Relaxed structures from a DFT study of a free-standing 1.1 nm thick (100) film of CoSi (P213); 20 atomic layers, both faces Co/Si-terminated and cut 0.87 Å above the next Co/Si layer, with 5.2 N atoms/nm² adsorbed in an ordered layer on the top face

They can include metastable forms, forms that only their symmetry keeps from distorting, and reference structures, such as a clean host or a free molecule. Many lattices were held, and may come from another functional.

A film (10 Co, 1 N and 10 Si atoms), relaxed in PBEsol:
21
Lattice="4.3833 0 0 0 4.3833 0 0 0 24.7" pbc="T T F"
Si 1.447 2.845 7.64
Co 0.648 0.665 7.676
Si 2.847 0.721 8.273
Co 3.677 2.879 8.465
Si 0.651 1.555 9.778
Co 1.528 3.785 9.759
Co 2.788 1.611 10.64
Si 3.667 3.763 10.582
Co 0.605 0.702 11.936
Si 1.474 2.94 11.977
Si 2.841 0.75 12.793
Co 3.714 2.897 12.831
Co 1.527 3.797 14.131
Si 0.662 1.579 14.174
Co 2.803 1.615 15.019
Si 3.676 3.738 14.98
Co 0.577 0.699 16.265
Si 1.66 3.097 16.486
Co 3.837 2.848 17.117
Si 2.694 0.824 17.254
N 1.151 1.881 17.705

A film (10 Co, 1 N and 10 Si atoms), relaxed in PBEsol:
21
Lattice="4.3833 0 0 0 4.3833 0 0 0 24.7" pbc="T T F"
Co 0.64 0.603 7.623
Si 1.438 2.783 7.585
Si 2.839 0.659 8.221
Co 3.668 2.818 8.411
Si 0.641 1.492 9.724
Co 1.518 3.72 9.709
Si 3.657 3.697 10.531
Co 2.78 1.548 10.584
Co 0.581 0.641 11.883
Si 1.455 2.871 11.922
Si 2.825 0.69 12.731
Co 3.7 2.816 12.792
Co 1.538 3.747 14.037
Si 0.652 1.517 14.153
Si 3.647 3.71 14.908
Co 2.768 1.58 14.99
Co 0.605 0.541 16.212
Si 1.423 2.796 16.628
Si 2.859 0.593 17.131
Co 3.663 2.898 17.072
N 2.309 2.009 18.003

A film (10 Co, 1 N and 10 Si atoms), relaxed in r2SCAN:
21
Lattice="4.3833 0 0 0 4.3833 0 0 0 24.7" pbc="T T F"
Co 0.637 0.599 7.624
Si 1.44 2.779 7.593
Si 2.834 0.659 8.219
Co 3.668 2.817 8.417
Si 0.639 1.493 9.723
Co 1.515 3.722 9.709
Si 3.656 3.699 10.534
Co 2.778 1.55 10.584
Co 0.582 0.64 11.881
Si 1.455 2.868 11.919
Si 2.825 0.689 12.729
Co 3.7 2.816 12.792
Co 1.542 3.746 14.032
Si 0.652 1.517 14.145
Si 3.649 3.712 14.907
Co 2.767 1.586 14.987
Co 0.604 0.54 16.203
Si 1.434 2.802 16.648
Si 2.858 0.598 17.121
Co 3.669 2.907 17.079
N 2.301 1.989 18.002

A film (10 Co, 1 N and 10 Si atoms, net moment 2.5 μB), relaxed in r2SCAN:
21
Lattice="4.3833 0 0 0 4.3833 0 0 0 24.7" pbc="T T F"
Co 0.611 0.581 7.579
Si 1.442 2.782 7.555
Si 2.807 0.652 8.161
Co 3.671 2.798 8.433
Si 0.64 1.496 9.712
Co 1.53 3.735 9.698
Si 3.662 3.704 10.529
Co 2.764 1.563 10.584
Co 0.595 0.64 11.86
Si 1.465 2.875 11.929
Si 2.844 0.692 12.731
Co 3.712 2.818 12.784
Co 1.55 3.763 14.029
Si 0.654 1.527 14.16
Si 3.658 3.716 14.905
Co 2.773 1.594 15.004
Co 0.59 0.542 16.216
Si 1.44 2.791 16.685
Si 2.836 0.597 17.135
Co 3.672 2.889 17.11
N 2.29 1.973 18.049

A film (10 Co, 1 N and 10 Si atoms), relaxed in PBEsol:
21
Lattice="4.3833 0 0 0 4.3833 0 0 0 24.7" pbc="T T F"
Si 1.438 2.806 7.641
Co 0.64 0.626 7.678
Si 2.839 0.679 8.273
Co 3.667 2.838 8.464
Si 0.643 1.512 9.778
Co 1.519 3.741 9.764
Co 2.783 1.566 10.637
Si 3.658 3.718 10.582
Co 0.589 0.654 11.938
Si 1.46 2.887 11.977
Si 2.826 0.703 12.779
Co 3.704 2.843 12.836
Co 1.503 3.768 14.115
Si 0.622 1.525 14.212
Co 2.776 1.551 15.017
Si 3.656 3.743 14.96
Si 1.528 2.954 16.388
Co 0.571 0.666 16.473
Co 3.719 2.922 17.072
Si 2.647 0.928 17.282
N 3.876 0.003 18.052

A film (10 Co, 1 N and 10 Si atoms), relaxed in r2SCAN:
21
Lattice="4.3833 0 0 0 4.3833 0 0 0 24.7" pbc="T T F"
Si 1.44 2.799 7.648
Co 0.637 0.619 7.678
Si 2.834 0.677 8.269
Co 3.667 2.835 8.468
Si 0.641 1.513 9.777
Co 1.517 3.742 9.762
Co 2.781 1.568 10.638
Si 3.657 3.72 10.584
Co 0.59 0.653 11.936
Si 1.462 2.885 11.975
Si 2.826 0.701 12.779
Co 3.705 2.842 12.836
Co 1.506 3.765 14.111
Si 0.623 1.522 14.208
Co 2.779 1.55 15.011
Si 3.661 3.743 14.961
Si 1.536 2.951 16.383
Co 0.582 0.666 16.477
Co 3.723 2.928 17.074
Si 2.648 0.939 17.282
N 3.853 0.017 18.06

A film (10 Co, 1 N and 10 Si atoms, net moment 0.9 μB), relaxed in r2SCAN:
21
Lattice="4.3833 0 0 0 4.3833 0 0 0 24.7" pbc="T T F"
Co 0.613 0.597 7.639
Si 1.444 2.798 7.616
Si 2.808 0.668 8.217
Co 3.673 2.815 8.491
Si 0.642 1.513 9.771
Co 1.531 3.752 9.759
Co 2.767 1.578 10.643
Si 3.663 3.723 10.584
Co 0.605 0.653 11.924
Si 1.475 2.891 11.992
Si 2.843 0.704 12.79
Co 3.719 2.844 12.831
Co 1.518 3.772 14.121
Si 0.633 1.531 14.217
Co 2.793 1.559 15.029
Si 3.672 3.75 14.957
Si 1.528 2.949 16.394
Co 0.568 0.669 16.48
Co 3.718 2.917 17.083
Si 2.629 0.948 17.308
N 3.824 0.003 18.07
